Simulation summary

PdBaO₃ in P6₃/mmc, #194 by r²SCAN -> theoretical density 6.542 g/cm³, ⟨d_NN⟩ 2.182 Å, lattice parameter along the a axis 5.704 Å, lattice parameter c 5.257 Å, average distance d_avg from Pd to the 6 nearest atoms 2.014 Å
IrCu3Ag2 in P-3m1 by r²SCAN -> theoretical density 11.88 g/cm³, ⟨d_NN⟩ 2.663 Å, lattice parameter along the a axis 2.724 Å, lattice parameter c 13.02 Å, ⟨d_NN⟩ (Ir site, 12-fold coordination) 2.668 Å
Sc₇ZrAs₄ in I-42m, #121 by r²SCAN -> theoretical density 4.905 g/cm³, ⟨d_NN⟩ 2.779 Å, lattice parameter along the a axis 5.655 Å, lattice parameter c 14.94 Å, ⟨d_NN⟩ (As site, 9-fold coordination) 2.868 Å
PtRu₃Zr₂Si₃ in Amm2, #38 by r²SCAN -> theoretical density 9.331 g/cm³, ⟨d_NN⟩ 2.510 Å, lattice parameter along the a axis 3.826 Å, length of lattice vector b 10.71 Å, lattice parameter c 6.642 Å, ⟨d_NN⟩ (Pt site, 5-fold coordination) 2.570 Å
PbSi₂Ge₃ in P3m1, #156 by r²SCAN -> theoretical density 5.468 g/cm³, ⟨d_NN⟩ 2.454 Å, lattice parameter along the a axis 4.058 Å, lattice parameter c 20.50 Å, ⟨d_NN⟩ (Pb site, 4-fold coordination) 2.655 Å
SnPdLa₂ in P4/mmm, #123 by GGA-PBEsol -> theoretical density 8.050 g/cm³, ⟨d_NN⟩ 3.265 Å, average distance d_avg from Pd to the 12 nearest atoms 3.333 Å, average distance d_avg from La to the 12 nearest atoms 3.333 Å
Y4Zr4PbSb3 in I4mm by r²SCAN -> theoretical density 6.914 g/cm³, ⟨d_NN⟩ 3.096 Å, lattice parameter along the a axis 6.142 Å, lattice parameter c 16.46 Å, average distance d_avg from Pb to the 9 nearest atoms 3.132 Å, average distance d_avg from Sb to the 9 nearest atoms 3.117 Å
Ge2PtSe6 in C2/m by r2SCAN+rVV10 -> theoretical density 6.627 g/cm³, ⟨d_NN⟩ 2.506 Å, lattice parameter along the a axis 13.44 Å, length of lattice vector b 3.643 Å, lattice parameter c 8.685 Å, cell angle beta (conventional cell) 106.4 °
PtSrBaSi in R3m, #160 by r²SCAN -> theoretical density 5.331 g/cm³, ⟨d_NN⟩ 2.880 Å, lattice parameter along the a axis 4.321 Å, ⟨d_NN⟩ (Si site, 3-fold coordination) 2.495 Å
Cu₄Zr₂SiGe₃ in Amm2, #38 by r²SCAN -> theoretical density 7.499 g/cm³, ⟨d_NN⟩ 2.461 Å, lattice parameter along the a axis 5.376 Å, length of lattice vector b 5.373 Å, lattice parameter c 10.46 Å, average distance d_avg from Si to the 5 nearest atoms 2.330 Å
Ti₂Ta₂GeSi in P4mm, #99 by r²SCAN -> theoretical density 9.768 g/cm³, ⟨d_NN⟩ 2.610 Å, lattice parameter along the a axis 3.613 Å, lattice parameter c 7.270 Å, ⟨d_NN⟩ (Ta site, 5-fold coordination) 2.668 Å
Li2TeBr4I2 in I4/m by HSE -> theoretical density 3.551 g/cm³, ⟨d_NN⟩ 2.781 Å, lattice parameter along the a axis 8.591 Å, lattice parameter c 9.059 Å, ⟨d_NN⟩ (Li site, 8-fold coordination) 3.561 Å
LuBiO2I2 in P4mm by r2SCAN+D3(BJ) -> theoretical density 7.845 g/cm³, ⟨d_NN⟩ 2.608 Å, lattice parameter along the a axis 3.910 Å, lattice parameter c 9.272 Å, ⟨d_NN⟩ (Lu site, 4-fold coordination) 2.217 Å
InGaI6 in C2 by r2SCAN+D3(BJ) -> theoretical density 5.173 g/cm³, ⟨d_NN⟩ 2.812 Å, lattice parameter along the a axis 7.146 Å, length of lattice vector b 12.39 Å, lattice parameter c 7.233 Å, cell angle beta (conventional cell) 108.5 °
RhLiS₂ in P-3m1, #164 by r²SCAN -> theoretical density 4.597 g/cm³, ⟨d_NN⟩ 2.452 Å, lattice parameter along the a axis 3.562 Å, lattice parameter c 5.718 Å, ⟨d_NN⟩ (Li site, 8-fold coordination) 2.685 Å
SnAuPd₂Ag₂ in P1, #1 by r²SCAN -> theoretical density 12.07 g/cm³, ⟨d_NN⟩ 2.808 Å, lattice parameter along the a axis 4.957 Å, length of lattice vector b 4.969 Å, lattice parameter c 5.430 Å, average distance d_avg from Ag to the 12 nearest atoms 2.894 Å